Ca3Ag3AsP2 in P-62m was studied in r²SCAN, where its average partial charge on calcium by Bader partitioning equals 1.41 e, its average partial charge on silver by Bader partitioning equals -0.12 e, its average partial charge on arsenic by Bader partitioning equals -1.03 e and its average partial charge on phosphorus by Bader partitioning equals -1.43 e.